Q: What does PBEsol give for an ultrathin sheet of hafnium platinum selenide (HfPtSe4)?
A: The ionization energy is 5.07 eV.

Task: estimate the PBE result for an ultrathin sheet of bismuth oxyiodide.
Answer: ionization energy 6.23 eV

Task: estimate the PBE result for an ultrathin sheet of Mo2Re2S5Se3 (remark: doubtful).
Answer: ionization energy 4.36 eV

Task: estimate the HSE06@PBE result for an ultrathin sheet of BiSbSe3.
Answer: ionization energy 5.78 eV

Q: What does vdW-DF2 give for a sheet of GeBi2Te4?
A: The ionization energy is 5.62 eV.

Q: What does HSE06+D3(BJ) give for an ultrathin sheet of ordered Ge0.5Sn0.5I2 (biaxially strained in plane by -0.75%)?
A: The ionization energy is 6.26 eV.

Q: What does HSE06 give for an ultrathin sheet of BiSb2ScTe6 (remark: doubtful)?
A: The ionization energy is 5.73 eV.

Q: What does HSE06@PBE give for a sheet of MoO3 (-1% biaxial strain in its plane)?
A: The ionization energy is 9.55 eV.